Calculated properties

| formula | space group | case | theory | remark | result |
|---|---|---|---|---|---|
| 3R-niobium disulphide | - | - | r2SCAN+rVV10 | - | thermal expansion coefficient along the a axis at room temperature 6.9 ×10⁻⁶ K⁻¹; thermal expansion coefficient along the b axis at room temperature 6.9 ×10⁻⁶ K⁻¹; α<sub>c</sub>(300 K) 11.5 ×10⁻⁶ K⁻¹ |
| Ca2OTe | P4/nmm | at 300 K | r2SCAN | - | phonon frequency at which cumulative κ<sub>lat</sub> reaches 50% of the total 62 cm^-1; phonon frequency at which cumulative κ<sub>lat</sub> reaches 90% of the total 243 cm^-1 |
| Ba<sub>2</sub>YbIrO<sub>6</sub> | Fm-3m | temp. 600 K | r2SCAN | - | median mean free path of heat carriers 6.7 nm; median speed of heat-carrying phonons 2.4 km s⁻¹; median relaxation time τ of the heat carriers 3.5 ps |
| YNbN<sub>2</sub> | P6<sub>3</sub>/mmc | - | r2SCAN + spin-orbit coupling | The undoped crystal's own electrons and holes change the coefficient by 10 μV/K or more up to 10¹⁸ per cm³ at 300 K, up to 10¹⁹ at 600 K and up to 10²⁰ at 900 K, and the second set's often at heavier doping and lower temperature too. Those values, of which some even have their sign reversed, hang on the gap, and on giving electrons and holes the same relaxation time. r2SCAN usually makes a gap too narrow. HSE06 gives these bands a gap of 0.35 eV | intrinsic σ/τ at room temperature 0.47 ×10¹⁸ per Ω m s; intrinsic σ/τ at 600 K 2.2 ×10¹⁸ per Ω m s; intrinsic σ/τ at 900 K 4.6 ×10¹⁸ per Ω m s |
| NbSeBr<sub>3</sub> | P2/c | holes | r2SCAN + spin-orbit coupling | The undoped crystal's own electrons and holes change the coefficient by 10 μV/K or more up to 10¹⁹ per cm³ at 900 K, and the second set's often at heavier doping and lower temperature too. Those values hang on the gap, and on giving electrons and holes the same relaxation time. r2SCAN usually makes a gap too narrow. HSE06 gives these bands a gap of 1.68 eV | Seebeck coefficient α for a doping density of 1e+18/cm³ at 900 K 54 uV/K; Seebeck coefficient α for a doping density of 1e+19/cm³ at 900 K 477 uV/K; Seebeck coefficient α for a doping density of 1e+20/cm³ at 900 K 321 uV/K; Seebeck coefficient α for a doping density of 1e+21/cm³ at 900 K 123 uV/K |
| CsGdSiS<sub>4</sub> | P2<sub>1</sub>2<sub>1</sub>2<sub>1</sub> | - | r2SCAN+rVV10 | - | specific isochoric heat capacity c<sub>v</sub> at T = 298 K 0.346 J/g·K |
| Gd<sub>2</sub>WO<sub>6</sub> | P2<sub>1</sub>2<sub>1</sub>2<sub>1</sub> | - | r2SCAN and HSE06 | signs depend on the cell's orientation | piezoelectric polarisation per unit strain, e<sub>14</sub> 0.14 C/m²; piezoelectric polarisation per unit strain, e<sub>25</sub> 0.67 C/m²; piezoelectric polarisation per unit strain, e<sub>36</sub> -0.13 C/m² |
| CaFeSn<sub>2</sub>O<sub>6</sub> | P4<sub>2</sub>/nmc | - | r2SCAN+U | - | 298 K rms displacement ⟨u_c²⟩^(1/2) of calcium atoms 0.068 Å; Ca RMS displacement ⊥ c at 298 K 0.104 Å; 298 K rms displacement ⟨u_c²⟩^(1/2) of iron atoms 0.086 Å; Fe RMS displacement ⊥ c at 298 K 0.077 Å; 298 K rms displacement ⟨u_c²⟩^(1/2) of tin atoms 0.056 Å; Sn RMS displacement ⊥ c at 298 K 0.055 Å |
| Li2BaSi | Pmmn | holes | r2SCAN + spin-orbit coupling | The undoped crystal's own electrons and holes change the coefficient by 10 μV/K or more up to 10²⁰ per cm³ at 300 K, up to 10²⁰ at 600 K and up to 10²⁰ at 900 K, and the second set's often at heavier doping and lower temperature too. Those values hang on the overlap, and on giving electrons and holes the same relaxation time. r2SCAN can close a real gap. HSE06 gives these bands no gap | Seebeck coefficient α for a doping density of 1e+18/cm³ at room temperature 14 uV/K; Seebeck coefficient α for a doping density of 1e+19/cm³ at room temperature 15 uV/K; Seebeck coefficient α for a doping density of 1e+20/cm³ at room temperature 23 uV/K; Seebeck coefficient α for a doping density of 1e+21/cm³ at room temperature 18 uV/K |
| Ba<sub>2</sub>SrBN<sub>3</sub> | P4/mmm | holes | r2SCAN + spin-orbit coupling | The undoped crystal's own electrons and holes change the coefficient by 10 μV/K or more up to 10¹⁸ per cm³ at 900 K, and the second set's often at heavier doping and lower temperature too. Those values hang on the gap, and on giving electrons and holes the same relaxation time. r2SCAN usually makes a gap too narrow. HSE06 gives these bands a gap of 1.80 eV | Seebeck coefficient α for a doping density of 1e+18/cm³ at room temperature 584 uV/K; Seebeck coefficient α for a doping density of 1e+19/cm³ at room temperature 388 uV/K; Seebeck coefficient α for a doping density of 1e+20/cm³ at room temperature 213 uV/K; Seebeck coefficient α for a doping density of 1e+21/cm³ at room temperature 116 uV/K |
| ordered Mg<sub>0.5</sub>Hg<sub>0.5</sub>SnAs<sub>2</sub> | I-4 | electron transport | HSE06 + spin-orbit coupling | - | Seebeck coefficient α for a doping density of 1e+18/cm³ at room temperature -114 uV/K; Seebeck coefficient α for a doping density of 1e+19/cm³ at room temperature -38 uV/K |
| mullite-type PbAlO(BO<sub>3</sub>) | - | electron transport | r2SCAN + spin-orbit coupling | - | peak relaxation-time-normalized power factor at room temperature 16 ×10¹⁰ W/(m K² s); peak relaxation-time-normalized power factor at 600 K 30 ×10¹⁰ W/(m K² s); peak relaxation-time-normalized power factor at 900 K 40 ×10¹⁰ W/(m K² s) |